{"compound": "NiTeSe", "space_group": "P3m1", "method": "r²SCAN+rVV10", "B_0 [GPa]": 61}
{"compound": "ordered MoSe0.5S1.5", "space_group": "P3m1", "method": "r²SCAN+rVV10", "calculated density [g/cc]": 5.44, "formation energy with respect to competing phases [meV per atom]": 7, "energy of cohesion [eV per atom]": 4.91}
{"compound": "W3Al2Li2TeO16", "space_group": "P2", "method": "r2SCAN", "average volume per atom [Å³/atom]": 10.2}
{"compound": "BeRu3O", "space_group": "P3m1", "method": "r2SCAN", "average volume per atom [Å³/atom]": 10.9}